With DFT-r2SCAN, we obtain for MoV$_2$C$_3$ (P$\bar{6}$m2, No. 187) (spin-orbit: if heavy) a phonon-limited resistivity at 300 K along the most conductive direction (r2SCAN, with any spin-orbit correction) of 38.09 uOhm cm, a ratio of worst-direction to best-direction resistivity in r2SCAN, after any SOC correction of 1.30, an electrical resistivity due to phonon scattering at 77 K in the Ziman approximation, using r2SCAN with any correction for spin-orbit interaction of 3.01 uOhm cm, a temperature coefficient of the phonon-limited resistivity at 300 K of 0.437 % per K, an electron Drude lifetime τ$_D$ at T = 300 K from r2SCAN, with spin–orbit correction if any of 7.8 fs and a r²SCAN intraband plasma frequency with spin-orbit coupling correction, if any of 3.90 eV.
With DFT-r2SCAN, we obtain for ScZrN2 (I41/amd) (spin-orbit: if heavy) a phonon-limited resistivity at 300 K along the most conductive direction (r2SCAN, with any spin-orbit correction) of 11.81 uOhm cm, a ratio of worst-direction to best-direction resistivity in r2SCAN, after any SOC correction of 1.39, an electrical resistivity due to phonon scattering at 77 K in the Ziman approximation, using r2SCAN with any correction for spin-orbit interaction of 0.67 uOhm cm, a temperature coefficient of the phonon-limited resistivity at 300 K of 0.483 % per K, an electron Drude lifetime τ$_D$ at T = 300 K from r2SCAN, with spin–orbit correction if any of 9.6 fs and a r²SCAN intraband plasma frequency with spin-orbit coupling correction, if any of 6.26 eV.